HSE06 run on rutile magnesium fluoride (P42/mnm, no. 136), Mo dopant on a Mg site (Mo_Mg) (remark: less sure for a partly filled d or f shell; the carriers may be the host's own; a charge may not be stable; the host's gap may be too narrow) finished: (+3/+2) CTL above the VBM = 0.62 eV, (+3/+2) CTL below the CBM = 8.84 eV
RPBE//r2SCAN+rVV10 run on reconstruction of the F-bearing fluorinated (10-10) face of hexagonal wurtzite ZnO, with 4.5 O removed per nm² and 2 F put in place of each, reaction O(surface) + F2(g) → 2 F(surface) + 1/2 O2(g), 1.34 nm² surface cell (remark: not checked against measurements; a rebuilt layer, which a real surface needn't reach) finished: mean differential reaction energy over the range from zero to this coverage = -3.65 eV
ωB97X-D3(BJ) run on gaseous InH3(SMe2), name: (dimethyl sulfide)trihydridoindium finished: shortest In–H bond length (central atom to ligand) = 1.731 angstrom, maximum centre-to-ligand In–H distance = 1.742 angstrom, distance between In and S = 2.669 angstrom, smallest H–In–H bond angle = 118 deg, largest H–In–H bond angle = 120 deg, smallest ∠(H–In–S) = 92 deg
PBE0-D3(BJ)/SMD//B3LYP-D4 run on Si–N bond cleavage by aqueous HF2⁻ in the silicon nitride cluster model Si(NH2)2F-NHSiH3, microsolvated by 2 extra waters, 1 mol/L etchant, associative route, not the most favorable path found (remark: this method missed its lab check; ωB97M-V's Si-N barriers are far below those from measured etch rates) finished: activation free energy at 25 °C (largest rise from the reactants or any earlier minimum) = 59.0 kJ/mol
r2SCAN run on a-InGaZnO (In:Ga:Zn = 1:3:2), In atom (bonded to 6 O; 2.68 Å from the defect) at interstitial H (charge +1; as a hydroxyl; nearest metals Zn at 2.5 Å, In at 2.7 Å, Zn at 2.8 Å, Ga at 3.0 Å and Zn at 3.0 Å) (remark: not checked against measurements; a learned potential made the glass; without the cell's charged background, about 0.2 eV higher per unit of positive charge; with the core hole its sign may differ) finished: ΔE_B(In 1s, initial state) with respect to the pristine-film In average = -0.20 eV, initial-state indium 1s core-electron binding energy minus that of the same atom without the defect = 0.40 eV
HSE06-D3(BJ)//r2SCAN+rVV10 run on methylated a-SiO2 representing SiOCH, with surface densities of 2.8 nm⁻² for Si-CH3 and 1.4 nm⁻² for OH, reaction O-H* + AlHMe2 → O-AlMe2* + H2 (AlHMe2 = hydridodimethylaluminium), 1.45 nm² supercell (remark: r2SCAN+rVV10 missed its lab check on barriers; one patch of a glass that a learned potential made; the slab may have a lower form) finished: barrier height measured from the adsorbed state = 0.40 eV, transition-state energy referenced to the reactants at infinite separation = -0.76 eV
scalar-relativistic MP2 run on an isolated pair of neutral Zn and Ta atoms, lowest electronic state found, head-on collision, by centre-of-mass energy (remark: not checked against measurements) finished: distance of closest approach at 300 eV = 0.867 angstrom
HSE06 on r2SCAN geometries run on underdense amorphous InGaZnO4 of density 5.53 g/cm³, In atom (with a share of the trapped electrons; neighbours O at 2.15, 2.15, 2.27 and 2.45 Å; nearest metal In at 2.97 Å; 3.25 Å from the defect) at interstitial H (charge -1; as a hydroxyl; nearest metals Ga at 2.4 Å, In at 2.6 Å, In at 2.7 Å, Ga at 2.7 Å and Ga at 2.9 Å) (remark: such values missed their lab check, which had only other elements; a learned potential made the glass; metals trap two of the electrons, and in HSE06 such forms are almost never as stable as charge +1) finished: C_Q(¹¹⁵In) = -254 MHz, quadrupolar asymmetry parameter η_Q = 0.66
r2SCAN+rVV10 run on hydrogenated amorphous silicon carbonitride (a-SiCN:H, 21 at.% H, Si46N32C26H28 cell), reaction Si-N + HF → Si-F + H-N of one molecule with one Si-N bond, at one 1.79 Å bond picked for a low product, with the attacked Si bonded to 1 H and 3 N, and the leaving N to 3 Si at angles of 89° and 120° to the bond, at the transition state (remark: the glass is a bond-switching model; the highest of 2 saddles) finished: ν_imag (rest of the glass frozen) = 304 cm⁻¹, distance between the attacked Si and the leaving N = 1.83 angstrom, Si–F distance (attacked atom to the molecule's F) = 2.78 angstrom, r(F_mol···H_transferred) = 0.96 angstrom, N···H distance (leaving atom to transferred atom) = 2.01 angstrom
optB86b-vdW on r2SCAN geometries run on cubic HfN (hafnium nitride) (Fm-3m, no. 225), Au dopant on a Hf site (Au_Hf), Δμ_i ≤ 0 and vacancy E_f ≥ 0 as the only bounds on the rich limits, no limits from other compounds (remark: not checked against measurements) finished: E_sol(Au), Hf-rich, μ_Au = E_bulk(Au) = 5.68 eV, E_sol(Au), N-rich, μ_Au = E_bulk(Au) = 4.03 eV
HISS run on Si dangling bond (backed by two Si and one O) with B in place of the Si near the interface of La-doped HfO2/SiO2 on Si(001), depth 0.4 Å in the Si, lower (001) face against SiO2, interface 4 (remark: one site in one model; shallow levels aren't counted) finished: stable charge state throughout the Si band gap = 0.00 e
RPBE on rescaled r2SCAN geometries run on cubic Ir (iridium) (Fm-3m, no. 225), freestanding (100) thin film (t = 0.77 nm), 4 atomic planes, ordered array of 6.7 N adatoms per nm² on the upper surface, at 300 K, current flow in the [011] direction (remark: not checked against measurements) finished: Sharvin conductance per unit width = 11.4 G₀/nm, ballistic conductance per unit cross-sectional area = 1.13 ×10¹⁵ S/m², ballistic conductance per unit area relative to bulk = 0.569, conductivity relative to bulk at the same constant relaxation time = 0.396, ballistic conductance normalised by that of the bare film for the same transport direction = 0.519
HSE06 at r2SCAN's lattice run on diamond (carbon), interstitial O atom (O_i), charge 0, C2 symmetry, local vibrational mode: the 2nd highest of 2 found about its light atoms, mostly of atoms other than the defect's O finished: harm. freq. = 1493 cm⁻¹
HSE06 on r2SCAN geometries run on Zn-site-doped ZnO (P63mc, [Hf]/([Hf]+[Zn]) = 2.78%, N_Hf = 1.2×10²¹ cm⁻³), regularly spaced neutral dopants, constrained to the pristine r2SCAN cell, no SO coupling (remark: not checked against measurements) finished: free electrons per dopant = 2, calculated bandgap of the undoped material = 2.514 eV
r2SCAN run on cubic CoSi (cobalt monosilicide) (P213, no. 198), Ta dopant on a Co site (Ta_Co) (remark: it's magnetic in only some functionals) finished: ΔV_rel, 216-site supercell = 14.5 Å^3, separation between the defect atom and its nearest Si neighbour = 2.41 angstrom, Bader charge on the Ta point-defect atom = 0.90 e, local magnetic moment of the Ta defect atom, positive when parallel to the cell's total moment = 0.44 Bohr magnetons
r2SCAN+rVV10 with PBEsol's Born charges and ε∞ run on rutile-phase TiO2, (110) film strained 50% of the way to the lattice of RhO2, space group Ima2, the ideal rutile cell's axes a ≤ b, single domain at 0 K and fixed strain (remark: this method missed its lab check; functionals disagree on how polar it is; undoped rutile TiO2 comes out much too soft) finished: average static dielectric constant = 2150, static dielectric constant ε_s normal to the film plane = 300, zero-frequency relative permittivity along a = 282, static dielectric constant along b = 282, static dielectric constant along c = 5890